DFT results

According to r²SCAN+rVV10, bare Al(111) following nitrogen adsorption, 14.5 × 10¹⁴ cm⁻² N added (surface unit cell of 0.83 nm²) (remark: a rebuilt layer, which a real surface needn't reach; from a provisional projection) has a mean N-Al ICOHP for added N bonded to 3 Al of -6.81 eV and a mean nitrogen–aluminum bond order (ICOBI) for added nitrogen bound to 3 Al of 0.81.